{"formula": "bare Ni(111) surface", "case": "N atom (in NH2; bonded to 2 H, and to 2 Ni of the surface; one of 2 alike) of the adsorbed product of the step N2H4 → NH2* + NH2* (N2H4 dissociates at its N-N bond), coverage 1.20 per nm²", "xc": "r2SCAN ΔSCF on r2SCAN+rVV10 geometries", "remark": "not checked against measurements; the product may have lower forms", "work-function-corrected N 1s BE shift (adsorbate-free surface Φ added) relative to N bonded to 2 H and N in gas-phase N2H4 [eV]": -3.24, "nitrogen 1s binding energy shift excluding final-state relaxation (measured from N with 2 H and one N as bonded neighbours in N2H4 vapour, aligned to the vacuum level by adding the adsorbate-free work function) [eV]": 0.93, "final-state contribution ΔE_final to the N 1s BE shift from N bonded to 2 H and N in gaseous N2H4 (vacuum-referenced by adding the adsorbate-free surface's work function) [eV]": -4.17}
{"formula": "ZnF2 surface with (110) orientation", "case": "ligand transfer F* + SiHCl(CH3)2 → H* + SiFCl(CH3)2, which hands H to a top Zn atom (originally bonded to 5 F), 1.65 nm² cell", "xc": "ωB97M-V//r2SCAN+rVV10", "remark": "not checked against measurements", "initial-state adsorption energy E_ads (negative values indicate binding) [eV]": -1.04, "E_rxn, isolated reactants to isolated products [eV]": -0.02, "energy of reaction from the isolated reactants to the adsorbed products, without desorption [eV]": -1.13, "desorption energy of the volatile product [eV]": 1.11}
{"formula": "GaN", "case": "substitutional Ge on the Ga site complexed with a N vacancy (GeGa–VN), net spin 0 μB at charge +2 and 1 μB at charge +1, in a metastable form at charge +1", "xc": "HISS", "remark": "the pair isn't bound at some charges; such values missed their lab check", "spectral width of the emission at T = 0 K (h⁺ capture, initial q = +1) [eV]": 0.38}
{"formula": "CF4 adsorbed on amorphous HfO2 with 6.7 F per nm²", "case": "coverage 0.84 per nm², intact", "xc": "ωB97M-V//r2SCAN+rVV10", "remark": "not checked against measurements; one small patch, and a learned potential made the glass; the surface is metastable, as it has a lower form", "electronic adsorption energy ΔE_ads, exothermic negative [eV]": -0.46}